Calculations on Y4Sc2C3S3 [C2/c, no. 15] with DFT (r2SCAN) yield an occupied S 3p band center relative to the valence band maximum of -3.42 eV.

With r2SCAN+rVV10, we obtain for CsInTe2 [C2/c, no. 15] an occupied Te 5s band center relative to the valence band maximum of -10.10 eV, a Te 5p orbital occupancy per atom of 4.6 and an occupied Te 5p band center relative to the valence band maximum of -1.33 eV.

With r2SCAN+rVV10, we obtain for SrAg2SnSe4 [I222] an occupied Se 4p band center relative to the valence band maximum of -3.72 eV.

With DFT (r2SCAN), we obtain for Na3UV2S6 [C2/m] an occupied S 3p band center relative to the valence band maximum of -3.39 eV.

Calculations on KTl2VS4 [Pmn2_1, no. 31] with r2SCAN+rVV10 yield an occupied V 3d band center relative to the valence band maximum of -2.56 eV, a S 3p orbital occupancy per atom of 4.6 and an occupied S 3p band center relative to the valence band maximum of -2.19 eV.

With r2SCAN+rVV10, we obtain for Sb(SeH)Se [Pnma] an occupied Se 4p band center relative to the valence band maximum of -2.57 eV.

Calculations on BaDy2Te4 [Pnma, no. 62] with r2SCAN+rVV10 yield an occupied Te 5p band center relative to the valence band maximum of -2.01 eV.

With r2SCAN+U, we obtain for Rb2KPuCl6 [P21/c] an occupied Pu 5f band center relative to the valence band maximum of -0.54 eV, a Cl 3p orbital occupancy per atom of 5.6 and an occupied Cl 3p band center relative to the valence band maximum of -2.63 eV.

With r2SCAN+rVV10, we obtain for RbLiZrTe3 [P2_1/m, no. 11] an occupied Te 5p band center relative to the valence band maximum of -2.04 eV.

Calculations on KSrLaCl6 [P-31c, no. 163] with r2SCAN+rVV10 yield an occupied Cl 3p band center relative to the valence band maximum of -0.85 eV.

With r2SCAN+rVV10, we obtain for Cs2AgGdCl6 [Fm-3m, no. 225] an occupied Gd 4f band center relative to the valence band maximum of -3.93 eV, a Cl 3p orbital occupancy per atom of 5.6 and an occupied Cl 3p band center relative to the valence band maximum of -2.35 eV.

Calculations on Rb3Sc2UTe6 [C2/m] with r2SCAN+rVV10 yield an occupied U 5f band center relative to the valence band maximum of -0.19 eV, a Te 5s orbital occupancy per atom of 1.7, an occupied Te 5s band center relative to the valence band maximum of -11.22 eV, a Te 5p orbital occupancy per atom of 4.8 and an occupied Te 5p band center relative to the valence band maximum of -2.85 eV.

With r2SCAN+rVV10, we obtain for RbBiIn2Br6 [R3, no. 146] an occupied In 5s band center relative to the valence band maximum of -2.17 eV, an In 5p orbital occupancy per atom of 0.8, a Br 4p orbital occupancy per atom of 5.4 and an occupied Br 4p band center relative to the valence band maximum of -2.07 eV.

Calculations on RbNaInI3 [P2_1/m, no. 11] with r2SCAN+rVV10 yield an occupied I 5p band center relative to the valence band maximum of -1.80 eV.

Calculations on KGaSe3 [P1, no. 1] with r2SCAN+rVV10 yield an occupied Se 4p band center relative to the valence band maximum of -2.29 eV.

Calculations on KTlZnCl6 [P312, no. 149] with r2SCAN+rVV10 yield an occupied Zn 3d band center relative to the valence band maximum of -4.59 eV, a Cl 3p orbital occupancy per atom of 5.5 and an occupied Cl 3p band center relative to the valence band maximum of -1.14 eV.

With r2SCAN+U+rVV10, we obtain for K2TlVCl6 [P-1, no. 2] an occupied V 3d band center relative to the valence band maximum of -1.82 eV, a Cl 3p orbital occupancy per atom of 5.6 and an occupied Cl 3p band center relative to the valence band maximum of -2.23 eV.

With r2SCAN+rVV10, we obtain for Tl2Hg3S4 [C2/c] an occupied S 3p band center relative to the valence band maximum of -2.13 eV.

With r2SCAN+rVV10, we obtain for KAcSnS4 [P2_1/m, no. 11] an occupied Sn 5s band center relative to the valence band maximum of -8.21 eV, a Sn 5p orbital occupancy per atom of 2.0, a S 3p orbital occupancy per atom of 4.7 and an occupied S 3p band center relative to the valence band maximum of -1.73 eV.

Calculations on NaCuPuS3 [Cmcm] with DFT (r2SCAN) yield an occupied S 3p band center relative to the valence band maximum of -2.89 eV.

Calculations on CsCuHfS3 [Cmcm] with DFT (r2SCAN) yield an occupied S 3p band center relative to the valence band maximum of -3.43 eV.

Calculations on KAuPSeS2 [C2/m] with r2SCAN+rVV10 yield an occupied Se 4p band center relative to the valence band maximum of -1.71 eV, a S 3p orbital occupancy per atom of 4.6 and an occupied S 3p band center relative to the valence band maximum of -3.17 eV.

With r2SCAN+rVV10, we obtain for Ba2SrNpS6 [P2_1/c, no. 14] an occupied S 3p band center relative to the valence band maximum of -1.44 eV.

Calculations on RbGeI3 [P2_12_12_1, no. 19] with r2SCAN+rVV10 yield an occupied I 5p band center relative to the valence band maximum of -1.82 eV.

Calculations on Tl4YAc3Te8 [R-3m, no. 166] with r2SCAN+rVV10 yield an occupied Ac 5f band center relative to the valence band maximum of -3.01 eV, a Te 5s orbital occupancy per atom of 1.7, an occupied Te 5s band center relative to the valence band maximum of -10.58 eV, a Te 5p orbital occupancy per atom of 4.5 and an occupied Te 5p band center relative to the valence band maximum of -2.11 eV.

With r2SCAN+rVV10, we obtain for Tl2(SeH)I [P2_1/m, no. 11] an occupied Se 4p band center relative to the valence band maximum of -2.38 eV, an I 5p orbital occupancy per atom of 5.3 and an occupied I 5p band center relative to the valence band maximum of -1.70 eV.

Calculations on GaNb4Te6Se2 [Imm2, no. 44] with r2SCAN+rVV10 yield an occupied Te 5s band center relative to the valence band maximum of -11.26 eV, a Te 5p orbital occupancy per atom of 4.2, an occupied Te 5p band center relative to the valence band maximum of -2.80 eV, a Se 4p orbital occupancy per atom of 4.3 and an occupied Se 4p band center relative to the valence band maximum of -3.29 eV.

With r2SCAN+rVV10, we obtain for Cs2TlCa2Cl7 [I4/mmm, no. 139] an occupied Cl 3p band center relative to the valence band maximum of -0.94 eV.

With r2SCAN+rVV10, we obtain for Cs3ThI7 [Cm, no. 8] an occupied I 5p band center relative to the valence band maximum of -1.56 eV.

With r2SCAN+rVV10, we obtain for KNa2LaBr6 [R3, no. 146] an occupied Br 4p band center relative to the valence band maximum of -0.81 eV.

Calculations on BaCeCl6 [C2/m, no. 12] with r2SCAN+rVV10 yield an occupied Cl 3p band center relative to the valence band maximum of -1.27 eV.

Calculations on KTl3In2Br6 [C2/m, no. 12] with r2SCAN+rVV10 yield an occupied In 5s band center relative to the valence band maximum of -2.58 eV, an In 5p orbital occupancy per atom of 0.8, a Br 4p orbital occupancy per atom of 5.4 and an occupied Br 4p band center relative to the valence band maximum of -2.49 eV.